Calculated properties

- a free-standing (010) film of 2 cation layers cut from polar orthorhombic (Pca21) Hf0.5Zr0.5O2, polar axis c, Hf and Zr in alternate planes, in-plane lattice relaxed, with areas as cut, bare: r2SCAN+rVV10 (remark: not checked against measurements; the film left that phase as it relaxed, and what it became depends on the search) average net cation charge from Bader analysis in cation layer 1 from the surface, mean of both surfaces 2.56 e
- vacuum-separated ZrO₂ (-101) slab containing 7 cation layers and constructed from the monoclinic structure (space group P21/c), clean surface: r2SCAN+rVV10 (remark: not checked against measurements) average net cation charge from Bader analysis in cation layer 1 from the surface, mean of both surfaces 2.59 e, average net cation charge from Bader analysis in cation layer 2 from the surface, mean of both surfaces 2.66 e, average net cation charge from Bader analysis in cation layer 3 from the surface, mean of both surfaces 2.67 e, average net cation charge from Bader analysis in cation layer 4 from the surface, mean of both surfaces 2.68 e
- vacuum-separated HfO₂ (111) slab containing 4 cation layers and constructed from the monoclinic structure (space group P21/c), clean surface: r2SCAN+rVV10 (remark: not checked against measurements) average net cation charge from Bader analysis in cation layer 1 from the surface, mean of both surfaces 2.62 e, average net cation charge from Bader analysis in cation layer 2 from the surface, mean of both surfaces 2.65 e